Ru5Pt2Si2Ge2 (P3m1) by DFT (r2SCAN) -> DOS within ~0.4 eV of EF 0.726 states/eV per atom